| Formula | Symmetry | Method | Film's extinction coefficient k at 365 nm | Film's refractive index n at 365 nm |
|---|---|---|---|---|
| orthorhombic Ta₂W₃Si₁₀ | Cccm, orthorhombic | r2SCAN, with independent particles | 2.67 | 4.35 |